First-principles data

## w-BN (P63mc), (11-20) surface, 11.5 Å film
GGA-PBE results
CBM depth below vacuum: 2.7 eV
measured: BN (cubic, F-43m): electron affinity -0.3 eV

## SnTiO4 (Cmmm), (010)-oriented surface, film thickness 6.7 Å
DFT-LDA results
CBM depth below vacuum: 5.4 eV